| Crystal | Case | Functional | Remark | Initial-state chemical shift of the Zn 1s binding energy from its mean in the defect-free film [eV] | Initial-state contribution to the Zn 1s binding energy shift, referenced to the same atom with no defect present [eV] |
|---|---|---|---|---|---|
| amorphous InGaZnO4 | Zn atom (bonded to 4 O and 1 H; to 4 O without the defect; 1.74 Å from the defect) at interstitial H (charge -1; as H on metal; nearest metals Zn at 1.6 Å, Zn at 1.7 Å, Zn at 3.0 Å, Ga at 3.1 Å and Zn at 3.2 Å) | r2SCAN meta-GGA | not checked against measurements; a learned potential made the glass; usually not the lowest form at this charge; without the cell's charged background, about 0.2 eV higher per unit of positive charge; with the core hole its sign may differ | 0.14 | 0.08 |